Computed values

Calculations on CsTaO3 in P4mm with a fit to the RPA's screening (on r2SCAN's bands) yield an inverse range of the screening of 1.32 Å⁻¹.
Calculations on rhombohedral GaAlO₃ in No. 161 with a fit to the RPA's screening (on r2SCAN's bands) yield an inverse range of the screening of 1.51 Å⁻¹.
Calculations on tetragonal HgBe₄I₁₀ in No. 82 with a fit to the RPA's screening (on r2SCAN's bands) yield an inverse range of the screening of 1.02 Å⁻¹.
Calculations on Rb2SnTe4 in Pnma with a fit to the RPA's screening (on r2SCAN's bands) yield an inverse range of the screening of 1.08 Å⁻¹.
With a fit to the RPA's screening (on r2SCAN's bands), we obtain for triclinic K₄Te₃S₃ in No. 1 an inverse range of the screening of 1.13 Å⁻¹.
With a fit to the RPA's screening (on r2SCAN's bands), we obtain for orthorhombic TlNbO₂Cl₂ in No. 38 an inverse range of the screening of 1.25 Å⁻¹.
Calculations on rhombohedral BaSeO₃ in No. 160 with a fit to the RPA's screening (on r2SCAN's bands) yield an inverse range of the screening of 1.36 Å⁻¹.
With a fit to the RPA's screening (on r2SCAN's bands), we obtain for Zn4Sn3O10 in Pmn21 an inverse range of the screening of 1.40 Å⁻¹.
With a fit to the RPA's screening (on r2SCAN's bands), we obtain for cubic K₆SrI₈ in No. 225 an inverse range of the screening of 1.12 Å⁻¹.
Calculations on monoclinic Ca₇Pb₆La₂Ge₆Si₃O₃₄ in No. 6 with a fit to the RPA's screening (on r2SCAN's bands) yield an inverse range of the screening of 1.32 Å⁻¹.
With a fit to the RPA's screening (on r2SCAN's bands), we obtain for corundum-type Mg₄Ta₂O₉ in No. 165 an inverse range of the screening of 1.42 Å⁻¹.
With a fit to the RPA's screening (on r2SCAN's bands), we obtain for orthorhombic MgAlRhO₄ in No. 74 an inverse range of the screening of 1.44 Å⁻¹.
Calculations on monoclinic LiVO₃ in No. 9 with a fit to the RPA's screening (on r2SCAN's bands) yield an inverse range of the screening of 1.24 Å⁻¹.
Calculations on cubic K₆CaCl₈ in No. 225 with a fit to the RPA's screening (on r2SCAN's bands) yield an inverse range of the screening of 1.25 Å⁻¹.
Calculations on AlVO4 in C2/m with a fit to the RPA's screening (on r2SCAN's bands) yield an inverse range of the screening of 1.39 Å⁻¹.
Calculations on orthorhombic Be₃TeSe₂ in No. 36 with a fit to the RPA's screening (on r2SCAN's bands) yield an inverse range of the screening of 1.25 Å⁻¹.
Calculations on monoclinic AlBO₃ in No. 15 with a fit to the RPA's screening (on r2SCAN's bands) yield an inverse range of the screening of 1.58 Å⁻¹.
With a fit to the RPA's screening (on r2SCAN's bands), we obtain for cubic Zn₃BeSe₄ in No. 215 an inverse range of the screening of 1.24 Å⁻¹.
With a fit to the RPA's screening (on r2SCAN's bands), we obtain for Ca2GeO4 in Pnma an inverse range of the screening of 1.38 Å⁻¹.
Calculations on orthorhombic inverse perovskite Sr₃SiO with a fit to the RPA's screening (on r2SCAN's bands) yield an inverse range of the screening of 1.17 Å⁻¹.
With a fit to the RPA's screening (on r2SCAN's bands), we obtain for Si2ON2 in Cmc21 an inverse range of the screening of 1.39 Å⁻¹.
With a fit to the RPA's screening (on r2SCAN's bands), we obtain for monoclinic HfNbO₃N in No. 4 an inverse range of the screening of 1.48 Å⁻¹.
Calculations on YBiAl2O6 in R3 with a fit to the RPA's screening (on r2SCAN's bands) yield an inverse range of the screening of 1.45 Å⁻¹.
With a fit to the RPA's screening (on r2SCAN's bands), we obtain for KNaCuAsSe4 in I-4 an inverse range of the screening of 1.14 Å⁻¹.
With a fit to the RPA's screening (on r2SCAN's bands), we obtain for ZnGa2HfN4 in Pmn21 an inverse range of the screening of 1.40 Å⁻¹.
With a fit to the RPA's screening (on r2SCAN's bands), we obtain for rhombohedral Ge₂TeI₂ in No. 166 an inverse range of the screening of 1.15 Å⁻¹.
With a fit to the RPA's screening (on r2SCAN's bands), we obtain for ZnGa2GeN4 in Pmn21 an inverse range of the screening of 1.41 Å⁻¹.
Calculations on magnesite (MgCO₃) in No. 167 with a fit to the RPA's screening (on r2SCAN's bands) yield an inverse range of the screening of 1.51 Å⁻¹.
With a fit to the RPA's screening (on r2SCAN's bands), we obtain for orthorhombic NaAlTe₂ in No. 72 an inverse range of the screening of 1.13 Å⁻¹.
Calculations on zircon ScVO₄ with a fit to the RPA's screening (on r2SCAN's bands) yield an inverse range of the screening of 1.42 Å⁻¹.
With a fit to the RPA's screening (on r2SCAN's bands), we obtain for PbSn2O6 in P42/mnm an inverse range of the screening of 1.37 Å⁻¹.
Calculations on orthorhombic Zn₂BeTe₃ in No. 36 with a fit to the RPA's screening (on r2SCAN's bands) yield an inverse range of the screening of 1.19 Å⁻¹.